DFT results

crystal & space group & system & method & remark & result \\
\hline
tetragonal CuMnSb & I$\bar{4}$m2, No. 119 & +1% biaxial strain parallel to (001) & DFT (PBE) & - & unit-cell parameter a 4.364 Å; lattice constant c 5.987 Å; density 6.998 g/cm3; average nearest-neighbour interatomic distance 2.646 Å; shortest Sb–X distance (X in the first shell) 2.646 Å; maximum distance from Sb to its first-shell neighbors 2.646 Å \\
monoclinic SSe$_{3}$Sn$_{4}$ & Pm, No. 6 & - & rev-vdW-DF2 & doubtful & hole effective mass m$_{h}$* harmonically averaged over directions 0.391 m0 \\
ZrReS$_3$Te & #156 & under biaxial strain of +2.4% in the (0001) plane & PBE+D3(BJ) & - & strain perpendicular to the (0001) plane -1.106 % \\
tetragonal Co$_{2}$Cu$_{4}$PdPt & P4mm, No. 99 & with the lattice vectors of Co$_{2}$NiPtCu$_{4}$ & LDA (VWN) & - & net spin moment 0.46 Bohr magnetons per atom \\
D022 niobium trialuminide & - & - & DFT-LDA & doubtful: differences from other cells or methods may come from unequal k-meshes, smearings or other settings & lowest ω$_{opt}$(Γ) (< 0 if imaginary) 174.1 cm^-1 \\
NiAgSe2S2 & P2/m & - & DFT (PBEsol) & - & formation energy per atom -0.16 eV per atom \\
orthorhombic LiO$_{2}$Sb & Pmma, No. 51 & (001)-plane biaxial strain: +3%, cell clamped out of plane & DFT (PBE) & - & direction-averaged in-plane stress σ$_{ip}$ (positive for tension) 4.926 GPa \\
trigonal C$_{4}$Ta$_{5}$Ti$_{3}$ & P3m1, No. 156 & - & DFT (PBE) & doubtful: it includes the strain energy of another functional's geometry & formation energy per atom -0.56 eV per atom \\